Simulation summary

With rSCAN, we obtain for Hf3CN2 [P2/m, No. 10] a N(E) within ~0.4 eV of E_F of 0.244 states/eV per atom.

Calculations on the SiGeN2O (100) surface [P21, No. 4] (slab thickness = 9.5 Å) with HSE06@PBE yield an ionisation energy of 7.70 eV.

With PBE+D3, we obtain for Bi2Sb2STe2Se3 [Pm, No. 6] (remark: doubtful: the gap is so narrow that the bands may be inverted) a hole effective mass m_h* harmonically averaged over directions of 0.151 mₑ.

With DFT-PBEsol, we obtain for the point defect C_N (site 2 of 6) in ordered Ga0.5Al0.5N [Cm, No. 8] (1/12 substitution) a calculated largest eigenvalue gap in the neighborhood of the Fermi level of 2.340 eV and a calculated energy separation between the highest filled and lowest empty states of 0.000 eV.

Calculations on ordered Mg0.5Zn0.5Cl2 [C2/m, No. 12] with PET-OMAD-S+D3(BJ) (machine-learned potential) yield a bulk modulus B of 26 GPa.

With PET-OMat-S (machine-learned potential), we obtain for InAlPAs [P3m1, No. 156] an atomic volume of 24.9 Å³/atom.

Calculations on the point defect Hg_In in In2GaAlO6 [P-6m2, No. 187] (1/6 substitution) with DFT-PBE yield a unit cell dimension a of 3.341 Å, a c-axis length of 12.19 Å, a mean dopant–neighbour distance over the 6 closest atoms of 2.330 Å and a relative variation of the volume per atom of 1.249 %.

Calculations on the (11-20) surface of Na3LiS4 [P-6m2] (8.6 Å film) with PBE+D3(BJ) yield an ionisation energy of 4.14 eV.

Calculations on Mg2ZnCd3SSe5 [P3m1, No. 156] with DFT-PBE yield an atomic volume of 27.2 Å³/atom.

Calculations on the Zn3S2Se (010) surface [Cc, No. 9] (slab thickness = 17.2 Å) with HSE06@PBE yield an ionisation energy of 6.60 eV.

Calculations on InGa5P3SbAs2 [Pm, No. 6] with PBE+SOC yield a hole effective mass m_h* harmonically averaged over directions of 0.112 mₑ.

With PET-OMAD-S (machine-learned potential), we obtain for the point defect As_Se (site 4 of 4) in TaSSe [P3m1, No. 156] (1/12 substitution) (remark: doubtful: it includes the strain energy of another functional's geometry) a substitutional energy of 1.59 eV.

Calculations on an atomically thin sheet of FeOCl (iron(III) oxychloride) [Pmmn, No. 59] (number of layers: 2) with LDA+U (remark: doubtful) yield an ionisation energy of 7.02 eV.

Calculations on a neutral Al-on-Ni antisite in IrNiCuAl3 [P4mm] (24-atom cell, from the pure elements) with DFT-PBE yield a formation enthalpy of 2.31 eV.

Calculations on the MnP-type molybdenum monoarsenide (100) surface (slab thickness = 6.1 Å) with DFT-r2SCAN (remark: doubtful: it includes the strain energy of another functional's geometry) yield a γ_surf of 2.11 J/m^2.

Calculations on FePd [R-3m] with DFT-PBEsol yield a unit cell dimension a of 2.672 Å and a c-axis length of 12.86 Å.

With PBE+D3(BJ), we obtain for PbSn3O4 [P4mm] a unit cell dimension a of 5.486 Å, a c-axis length of 4.838 Å, a mass density of 7.153 g/cm³, an average nearest-neighbor distance of 2.249 Å and an average interlayer distance d of 4.838 Å.

With r2SCAN+rVV10, we obtain for the neutral point defect S_i in 1T-niobium(IV) sulfide (Nb-rich chemical potentials, 27 atoms per supercell, biaxial ε_∥ = +1% in (0001)) (remark: doubtful: it includes the strain energy of another functional's geometry) a formation enthalpy of 4.59 eV.

Calculations on the (010) surface of Cu2InAlO4 [C2/m] (7.7 Å film) with DFT-PBE yield a γ_surf of 0.80 J/m^2.

With DFT-r2SCAN, we obtain for In2GaP3 [P3m1, No. 156] a unit cell dimension a of 4.068 Å and a c-axis length of 9.999 Å.

With DFT (LDA), we obtain for ScGe2NbO8 [I-4m2, No. 119] a calculated band gap of 3.27 eV.

With DFT-PBEsol, we obtain for SiCO4 [P1, No. 1] an atomic volume of 11.9 Å³/atom.

Calculations on a neutral Si interstitial in TaSiC2 [P63mc] (32-atom cell, from the pure elements) with DFT-PBE (remark: doubtful: it includes the strain energy of another functional's geometry) yield a formation enthalpy of 2.66 eV.

With PET-OMAD-S (machine-learned potential), we obtain for the neutral point defect Ti_Cu in γ-TiCu [P4/nmm, No. 129] (Ti-rich case, periodic cell with 32 atoms) a formation enthalpy of 0.72 eV.

Calculations on the rutile titanium(IV) oxide (110) surface (slab thickness = 9.7 Å) with DFT-PBEsol yield a calculated lowest direct band-gap energy E_dir of 1.432 eV. When bulk TiO2 (rutile, P42/mnm) is measured, the smallest direct gap is 3.2 eV.

With DFT-HSE06, we obtain for an atomically thin sheet of beta-zirconium chloronitride (1 monolayer) an electron affinity χ of 4.42 eV.

Calculations on ZnSiN2 (zinc silicon nitride) [R3m, No. 160] with DFT-PBE yield a hole effective mass m_h* harmonically averaged over directions of 0.524 mₑ, a Hill shear modulus of 90.39 GPa, an isotropic Young's modulus in the Voigt–Reuss–Hill (VRH) scheme of 229.9 GPa, an elastic stiffness coefficient c11 of 313.6 GPa and an elastic stiffness coefficient c12 of 109.5 GPa.

Calculations on the GaSn (100) surface [I-4m2, No. 119] (slab thickness = 8.3 Å) with DFT-PBE yield an average nearest-neighbor distance of 2.829 Å, a separation of the film's two opposite outermost atomic planes of 5.625 Å and a minimum interatomic distance of 2.811 Å.

With DFT-PBEsol, we obtain for a (100)-oriented slab of Al2O3 (aluminum(III) oxide) (thickness ~12 Å, In replacing the outermost Al atoms) an electron affinity χ of 3.60 eV.

Calculations on the RuCoCu2 (11-20) surface [P3m1, No. 156] (slab thickness = 7.7 Å) with DFT-PBEsol yield a γ_surf of 2.46 J/m^2.

With DFT-PBEsol, we obtain for the neutral point defect S_i in Sc2O2S (scandium oxysulphide) [P63/mmc, No. 194] (pure-element reservoirs, 30-atom supercell) a formation enthalpy of 3.92 eV.

With DFT (LDA), we obtain for the (001) surface of MgO (magnesium monoxide) (slab thickness = 8.3 Å) a γ_surf of 1.17 J/m^2. In experiments on it, the surface energy is 1.15 J/m² (single crystal, (001) face, 298 K, in air, cleavage).